Calculated properties

formula, symmetry, system, functional, result
NiIrZnAl, R-3m, -, r2SCAN, net magnetization 0.0 μB per atom
Tl3U4O12, P4/mmm, -, r2SCAN, volume 17 Å³/atom
β-selenium(IV) oxide, -, -, r2SCAN+rVV10, ΔE vs. competing phases -194 meV/atom
CsFeSe3Zn, "Ama2, No. 40", -, r2SCAN+rVV10, maximum local moment m_max 3.30 Bohr magnetons; saturation magnetisation μ_0M_s 0.00 T
Mg4Mn5(AsO4)6, P21/c, element: Mg, r2SCAN, average Mg binding energy 5.89 eV per atom; mean deinsertion voltage from the starting composition to the Mg-free host 2.94 V; relative volume increase over the lattice with all magnesium extracted 14.1 %; decomposition energy after full magnesium extraction (negative if stable) 86 meV/atom; average voltage for full Mg extraction 2.94 V
ClCsI, "I4/mmm, No. 139", -, r2SCAN+rVV10, density 3.74 g/cc; ΔE vs. competing phases 16 meV/atom; atomization energy per atom 2.73 eV per atom
LuAlB4, Pbam, -, r2SCAN, ΔHf -0.5 eV per atom
AlHfPd, "Pnma, No. 62", -, r2SCAN, volume 17 Å³/atom